DFT results

GGA-PBEsol run on TiNbMoCo intermetallic (Imm2), (100) face, d_slab = 8.0 Å finished: electronic DOS in a window of about ±0.2 eV centered on the Fermi energy = 1.248 states/eV per atom
HSE12s run on Zn₃In intermetallic, film, in (001) orientation,, thickness ≈ 8 Å, Al substituted for the outermost In finished: electronic DOS in a window of about ±0.2 eV centered on the Fermi energy = 0.263 states/eV per atom
HSE06 hybrid DFT run on sodium palladium thallium fluoride (NaPdTl₂F₆) (I4/mmm), (100) face, d_slab = 8.9 Å finished: electronic DOS in a window of about ±0.2 eV centered on the Fermi energy = 0.493 states/eV per atom
DFT-LDA run on N₂SbU₂(112̄0) surface (P3̄m1), d_slab = 3.8 Å finished: electronic DOS in a window of about ±0.2 eV centered on the Fermi energy = 2.795 states/eV per atom, spin polarisation near the Fermi level = 92.19 %, highest spin moment of any atom = 1.105 μ_B
GGA-PBEsol run on TaSn₂ intermetallic (Fddd), (010) face, d_slab = 4.9 Å finished: electronic DOS in a window of about ±0.2 eV centered on the Fermi energy = 0.749 states/eV per atom
MS-PBEl run on titanium selenide (Ti₅Se₄) (I4/m), (101) face, d_slab = 12.9 Å finished: electronic DOS in a window of about ±0.2 eV centered on the Fermi energy = 0.843 states/eV per atom
GGA-PBEsol run on MgZr₂Ir₃ intermetallic (P4/mmm) finished: electronic DOS in a window of about ±0.2 eV centered on the Fermi energy = 0.516 states/eV per atom, stiffness matrix element C11 = 209.6 GPa, stiffness matrix element C12 = 215.4 GPa, stiffness matrix element C13 = 117.5 GPa, stiffness matrix element C33 = 293.7 GPa, stiffness matrix element C44 = 71.02 GPa
N12 run on Sr4RhAg (C2/c), (001) surface, 11.5 Å film finished: electronic DOS in a window of about ±0.2 eV centered on the Fermi energy = 0.732 states/eV per atom
r2SCAN+SOC run on Mo₃IrPt₂ intermetallic (P2/m), (100) face, d_slab = 9.7 Å finished: electronic DOS in a window of about ±0.2 eV centered on the Fermi energy = 0.780 states/eV per atom
r2SCAN meta-GGA run on In8Al (I4/mmm), (100) surface, 20.3 Å film finished: electronic DOS in a window of about ±0.2 eV centered on the Fermi energy = 0.447 states/eV per atom
GGA-PBEsol run on titanium tantalum selenide (TiTa₂Se₄) (C2/m) finished: electronic DOS in a window of about ±0.2 eV centered on the Fermi energy = 0.538 states/eV per atom, spin polarisation near the Fermi level = 13.80 %, Voigt–Reuss–Hill shear modulus = 56.08 GPa, VRH Young's modulus = 141.1 GPa, highest spin moment of any atom = 0.755 μ_B, Poisson's ratio from the Hill-averaged bulk and shear moduli = 0.258
r2SCAN+rVV10 run on Cu₄La₃O₂P₄(101) surface (I4/mmm), d_slab = 7.9 Å finished: electronic DOS in a window of about ±0.2 eV centered on the Fermi energy = 0.242 states/eV per atom